Calculated properties

[r²SCAN+D4] LuSBr (Pmmn): mean atomic volume = 28.2 Å^3/atom